Calculated properties

crystal; system; method; remark; interaction potential at an internuclear distance of 1 Å [eV]; interaction potential at an internuclear distance of 1.1 Å [eV]; interaction potential at an internuclear distance of 1.2 Å [eV]; interaction potential at an internuclear distance of 1.3 Å [eV]; interaction potential at an internuclear distance of 1.4 Å [eV]; interaction potential at an internuclear distance of 1.5 Å [eV]
free pair of neutral germanium and tantalum atoms; lowest-energy state found, with respect to the isolated atoms; scalar-relativistic PBE0; "not checked against measurements; lacks spin-orbit coupling, which matters here"; 176.1; 110.9; 70.26; 44.74; 28.52; 17.86